Calculated properties

Compound, Space group, System, Method, Theoretical energy gap [eV]
lead tin titanium oxide Pb2SnTiO6, "Pmm2, No. 25", -, GGA-PBE, 1.92
TiSiO4, Cmmm, on the lattice of GeSiO4, GW (G0W0 from PBE), 3.00